We ran r2SCAN on rhombohedral rubidium scandium oxide (RbScO2) (space group R-3m) and found that its formation energy from the elements is -2.93 eV/atom.
We ran r2SCAN on cubic europium cadmium oxide (Eu3CdO) (space group Pm-3m) and found that its formation energy from the elements is -1.37 eV/atom.
When SrGeO3 (space group Pm-3m) is calculated with r2SCANh, the formation energy from the elements is -2.45 eV/atom.
When triclinic Ag16In8Al8PoSe31 (space group P1) is calculated with HSEsol, the formation energy from the elements is -0.62 eV/atom.
When triclinic gadolinium yttrium molybdenum oxide (Gd3YMo6O24) (space group P1) is calculated with r2SCAN, the formation energy from the elements is -2.71 eV/atom.
We ran r2SCAN on cubic titanium aluminum carbide (Ti6Al2C) (space group Fm-3m) (spin-unpolarized) and found that its formation energy from the elements is -0.44 eV/atom.
We ran r2SCAN+rVV10 on tetragonal titanium aluminum germanide (Ti4AlGe7) (space group I-4m2) and found that its formation energy from the elements is -0.48 eV/atom.
When hexagonal zirconium beryllium boride (ZrBeB) (space group P-6m2) is calculated with r2SCAN, the formation energy from the elements is -0.63 eV/atom.
When Sc2IrO6 (space group P321) is calculated with r2SCAN, the formation energy from the elements is -2.45 eV/atom.
We ran HSE06 on monoclinic Cu2Ga2Se3S (space group C2) and found that its formation energy from the elements is -0.66 eV/atom.
We ran r2SCAN+rVV10 on Ba2CuGa (space group R3m) and found that its formation energy from the elements is -0.24 eV/atom.
When hexagonal lithium tantalum oxide (LiTaO2) (space group P63/mmc) is calculated with r2SCAN, the formation energy from the elements is -2.59 eV/atom.